{"formula": "SnPt4Zr4GeSi2", "sg": "Pm", "xc": "r2SCAN", "theoretical minimum direct band gap [eV]": 1.302}
{"formula": "Al2CuPt2MnTi2", "sg": "P-4m2", "xc": "r2SCAN", "lowest ω_opt(Γ) (< 0 if imaginary) [1/cm]": 83.78}
{"formula": "AlCo2Ta", "sg": "Fm-3m", "case": "+0.5% isotropic strain within the (001) plane", "xc": "PET-OMat-S (machine-learned potential)", "volume per atom [Å3/atom]": 13.2}
{"formula": "CrCdKBr6", "sg": "P312", "case": "+1% isotropic strain within the (0001) plane", "xc": "SevenNet-l3i5 (machine-learned potential)", "volume per atom [Å3/atom]": 34.9}